Calculated properties

Crystal; Case; Method; Remark; Result
interstitial oxygen near the interface between amorphous SiO2 and the underlying amorphous InGaZnO4; 4.7 Å into the amorphous InGaZnO4 from interface 1, bonded to 1 In + 1 O + 1 Zn at charge +2, bonded to 1 Ga + 1 In + 1 Zn at charge -2; HSE06; one site in one model; "M_tot (spin) for charge state +2 0.00 μ_B; O–O bond length, the shortest bond of the O atom, in charge state +2 1.455 Å; intrinsic atomic orbital charge, O atom, q = +2 -0.54 e"
V_O near the orthorhombic HfO2(100)/amorphous SiO2 interface; 3.0 Å into the orthorhombic HfO2 from interface 1, at a site bonded to 4 Hf; HSE06; one site in one model; "M_tot (spin) for charge state +1 1 μ_B; shortest distance between Hf atoms on opposite sides of the vacancy, charge state +1 3.54 Å; largest atomic Hirshfeld spin population, on Hf, charge state +1 0.27 μ_B"
Ge vacancy near the interface of pseudomorphic Si on Si0.75Ge0.25(001); 7.5 Å into the Si0.75Ge0.25 from interface 1, at a site bonded to 2 Ge + 2 Si; HSE06; one site in one model; "M_tot (spin) for charge state 0 0.00 μ_B; shortest distance between Ge atoms on opposite sides of the vacancy, charge state 0 3.18 Å"
one Br atom on free-standing monolayer 1H-MoS2 with O in place of one S of the upper face; where it lands from above; rev-vdW-DF2 on r2SCAN+rVV10 geometries; -; net spin moment 1 μ_B
N vacancy plus O close to the interface between HfO2 and the (0001) face of GaN; 1.5 Å into the GaN from interface 1, the Ga face, (0001), of GaN against HfO2; HSE06; one site in one model; "M_tot (spin) for charge state +1 0.00 μ_B; length of the shortest bond formed by the O atom, with Ga, charge state +1 2.014 Å; intrinsic atomic orbital charge, O atom, q = +1 -0.71 e"
interstitial oxygen near the interface between amorphous HfO2 and the underlying amorphous InGa3Zn2O8; 3.1 Å into the amorphous HfO2 from interface 1, bonded to 1 Hf + 2 O at charge +2, bonded to 4 Hf at charge -2; HSE06; "one site in one model; the defect moves or rebonds away from this site"; "M_tot (spin) for charge state 0 0.00 μ_B; length of the shortest bond formed by the O atom, with Hf, charge state 0 1.967 Å; intrinsic atomic orbital charge, O atom, q = 0 -0.78 e"
interstitial hydrogen near the interface between amorphous La2O3 and the underlying amorphous SiO2; 3.0 Å into the amorphous La2O3 from interface 2, bonded to 1 La + 1 O at charge +1, bonded to 3 La at charge -1; HSE06; "one site in one model; the H stays a proton, with its electrons on the stack's own atoms"; "M_tot (spin) for charge state 0 1 μ_B; length of the shortest bond formed by the H atom, with O, charge state 0 0.991 Å; intrinsic atomic orbital charge, H atom, q = 0 0.30 e; largest atomic Hirshfeld spin population, on La, charge state 0 0.26 μ_B"
S-decorated O vacancy near the interface of amorphous HfO2 on amorphous InGaZnO4; 0.8 Å into the amorphous InGaZnO4 from interface 1; HSE06; "one site in one model; the passivant doesn't stay bonded at the defect"; "M_tot (spin) for charge state +5 1 μ_B; length of the shortest bond formed by the S atom, with O, charge state +5 1.518 Å; intrinsic atomic orbital charge, S atom, q = +5 1.24 e; largest atomic Hirshfeld spin population, on S, charge state +5 0.52 μ_B"
one HF molecule on free-standing monolayer 1H-MoS2, one-ring hole (three Mo plus three S columns); dissociated and chemisorbed; rev-vdW-DF2 on r2SCAN+rVV10 geometries; one such state, which may not be the lowest; net spin moment 0.00 μ_B
Ga vacancy near the interface of SiO2 on polar GaN; 3.3 Å into the GaN from interface 1, the Ga face, (0001), of GaN against SiO2, at a site bonded to 4 N; HSE06; "one site in one model; the defect moves or rebonds away from this site"; "M_tot (spin) for charge state +2 1 μ_B; shortest distance between N atoms on opposite sides of the vacancy, charge state +2 1.44 Å; largest atomic Hirshfeld spin population, on N, charge state +2 0.61 μ_B"
Al vacancy near the Si3N4/Al0.25Ga0.75N interface, polar faces of Al0.25Ga0.75N; 5.8 Å into the Al0.25Ga0.75N from interface 1, the metal face, (0001), of Al0.25Ga0.75N against Si3N4, at a site bonded to 4 N; HSE06; one site in one model; "M_tot (spin) for charge state -1 2 μ_B; shortest distance between N atoms on opposite sides of the vacancy, charge state -1 3.50 Å; largest atomic Hirshfeld spin population, on N, charge state -1 0.73 μ_B"
Ru on W's site beside an adatom of H in free-standing monolayer 2H-WS2; -; HSE06; such sites, shapes and spins missed their lab check; "total spin magnetisation (q = -1) 0.0 μ_B; distance from Ru to the nearest S atom, charge state q = -1 2.27 Å; Bader charge on Ru (q = -1) 0.44 e; distance from H to the nearest S atom, charge state q = -1 1.36 Å; height of hydrogen above the surface atomic plane of the 2D layer (charge state -1) 1.06 Å; Bader charge on H (q = -1) -0.03 e"
isolated F atom on a free-standing pristine graphene sheet; where it lands; rev-vdW-DF2 on r2SCAN+rVV10 geometries; the spin state depends on the k-mesh; net spin moment 0.00 μ_B
V_O near the Al2SiO5/GaN(0001) interface; 3.3 Å into the amorphous Al2SiO5 from interface 1, the Ga face, (0001), of GaN against Al2SiO5, at a site bonded to 2 Al + 1 Si; HSE06; one site in one model; "M_tot (spin) for charge state +2 0.00 μ_B; shortest distance between Al atoms on opposite sides of the vacancy, charge state +2 3.61 Å"
Al on Si's site near the interface of SiO2 on the polar faces of 4H-SiC; 0.6 Å into the 4H-SiC from interface 1, the Si face, (0001), of 4H-SiC against SiO2, at a site bonded to 3 C + 1 O; HSE06; one site in one model; "M_tot (spin) for charge state -1 0.00 μ_B; length of the shortest bond formed by the Al atom, with O, charge state -1 1.765 Å; intrinsic atomic orbital charge, Al atom, q = -1 0.96 e"
C on N's site with added H near the interface of pseudomorphic Al0.25Ga0.75N on GaN(0001); 4.2 Å into the GaN from interface 1, the Ga face, (0001), of GaN against Al0.25Ga0.75N; HSE06; "one site in one model; the passivant doesn't stay bonded at the defect"; "M_tot (spin) for charge state +1 1 μ_B; largest atomic Hirshfeld spin population, on C, charge state +1 0.41 μ_B"
a Si vacancy near the interface of SiO2 on Si(111); 7.8 Å into the Si from interface 2, at a site bonded to 4 Si; HSE06; one site in one model; "M_tot (spin) for charge state +2 0.00 μ_B; shortest distance between Si atoms on opposite sides of the vacancy, charge state +2 3.95 Å"
regular As-As bond with 2 added H atoms near the Al2O3/As-terminated In0.5Ga0.5As(001) interface; 1.2 Å into the In0.5Ga0.5As from interface 2, the lower As-terminated (001) face of In0.5Ga0.5As against Al2O3; HSE06; one site in one model; "M_tot (spin) for charge state +1 1 μ_B; largest atomic Hirshfeld spin population, on As, charge state +1 0.69 μ_B"
In-vacancy defect near the interface of pseudomorphically strained In0.5Ga0.5As on InP(001); 8.1 Å into the In0.5Ga0.5As from interface 1, at a site bonded to 4 As; HSE06; "one site in one model; the defect moves or rebonds away from this site"; "M_tot (spin) for charge state 0 1 μ_B; shortest distance between As atoms on opposite sides of the vacancy, charge state 0 2.48 Å; largest atomic Hirshfeld spin population, on Ga, charge state 0 0.20 μ_B"
Si dangling bond (backed by two Si and one Ge) with added F near the interface of nitrided SiO2 on Si0.75Ge0.25(110) strained to Si; 0.7 Å into the Si0.75Ge0.25 from interface 1; HSE06; one site in one model; "M_tot (spin) for charge state 0 0.00 μ_B; length of the shortest bond formed by the F atom, with Si, charge state 0 1.610 Å; intrinsic atomic orbital charge, F atom, q = 0 -0.54 e"
P on N's site beside a vacancy of N in free-standing monolayer h-BN; -; HSE06; such sites, shapes and spins missed their lab check; "total spin magnetisation (q = -1) 0.0 μ_B; distance from P to the nearest B atom, charge state q = -1 1.85 Å; Bader charge on P (q = -1) -0.55 e"
As vacancy in the interfacial region between Al2O3 and the In-terminated InAs(001) substrate; 2.0 Å into the InAs from interface 1, the upper cation-terminated (001) face of InAs against Al2O3, at a site bonded to 4 In; HSE06; "one site in one model; the defect moves or rebonds away from this site"; "M_tot (spin) for charge state +3 0.00 μ_B; shortest distance between In atoms on opposite sides of the vacancy, charge state +3 4.19 Å"
interstitial copper near the interface between amorphous HfO2 and the underlying amorphous InGaZn4O7; 1.7 Å into the amorphous InGaZn4O7 from interface 2, bonded to 4 O at charge +3, bonded to 3 O + 2 Zn at charge +1; HSE06; one site in one model; "M_tot (spin) for charge state +1 0.00 μ_B; length of the shortest bond formed by the Cu atom, with O, charge state +1 1.875 Å; intrinsic atomic orbital charge, Cu atom, q = +1 0.64 e"
S on Si's site with added H near the interface of Si3N4 on Si(001); 3.3 Å into the Si from interface 1; HSE06; one site in one model; "M_tot (spin) for charge state 0 1 μ_B; largest atomic Hirshfeld spin population, on Si, charge state 0 0.49 μ_B"
H-decorated O vacancy near the interface of amorphous HfO2 on amorphous Al2O3; 1.9 Å into the amorphous HfO2 from interface 1; HSE06; one site in one model; "M_tot (spin) for charge state 0 1 μ_B; length of the shortest bond formed by the H atom, with Hf, charge state 0 2.045 Å; intrinsic atomic orbital charge, H atom, q = 0 -0.34 e; largest atomic Hirshfeld spin population, on Hf, charge state 0 0.35 μ_B"
C on O's site with added H near the interface of amorphous Al2O3 on amorphous In3GaZn2O8; 0.3 Å into the amorphous Al2O3 from interface 1; HSE06; "one site in one model; the passivant doesn't stay bonded at the defect"; M_tot (spin) for charge state +5 0.00 μ_B
Zn_Al near the a-Al2O3/a-InGaZnO4 interface; 2.0 Å into the amorphous Al2O3 from interface 2, at a site bonded to 4 O; HSE06; one site in one model; "M_tot (spin) for charge state +1 0.00 μ_B; length of the shortest bond formed by the Zn atom, with O, charge state +1 1.843 Å; intrinsic atomic orbital charge, Zn atom, q = +1 1.55 e"
H interstitial near SiO2 on both polar faces of Al0.25Ga0.75N; 4.8 Å into the Al0.25Ga0.75N from interface 2, the N face, (000-1), of Al0.25Ga0.75N against SiO2, bonded to 1 N at charge +1, bonded to 3 Al at charge -1; HSE06; one site in one model; "M_tot (spin) for charge state 0 1 μ_B; intrinsic atomic orbital charge, H atom, q = 0 0.03 e; largest atomic Hirshfeld spin population, on H, charge state 0 0.32 μ_B"
Ga on Al's site near the interface of Al2O3 on GaN(0001); 2.2 Å into the amorphous Al2O3 from interface 1, the Ga face, (0001), of GaN against Al2O3, at a site bonded to 5 O; HSE06; one site in one model; "M_tot (spin) for charge state 0 0.00 μ_B; length of the shortest bond formed by the Ga atom, with O, charge state 0 1.874 Å; intrinsic atomic orbital charge, Ga atom, q = 0 1.14 e"
interstitial Si near the interface of Si4O5N2 on Si(001); 1.2 Å into the Si from interface 1, bonded to 1 N + 1 O + 1 Si at charge +2, bonded to 1 N + 3 Si at charge 0; HSE06; one site in one model; "M_tot (spin) for charge state 0 0.00 μ_B; length of the shortest bond formed by the Si atom, with N, charge state 0 1.755 Å; intrinsic atomic orbital charge, Si atom, q = 0 0.32 e"
V_O with 2 N substituting for 2 adjacent O, near the amorphous HfO2/amorphous In2O3 interface; 0.0 Å into the amorphous HfO2 from interface 1; HSE06; "one site in one model; involves a charge at which two N have bonded as N2 or its anion; the defect moves or rebonds away from this site; its depth differs with its charge"; M_tot (spin) for charge state +6 0.00 μ_B
Si vacancy near the interface of an Al2O3 layer on 4H-SiC(0001); 1.4 Å into the 4H-SiC from interface 2, the C face, (000-1), of 4H-SiC against Al2O3, at a site bonded to 4 C; HSE06; "one site in one model; the defect moves or rebonds away from this site"; "M_tot (spin) for charge state +1 1 μ_B; shortest distance between C atoms on opposite sides of the vacancy, charge state +1 1.55 Å; largest atomic Hirshfeld spin population, on C, charge state +1 0.46 μ_B"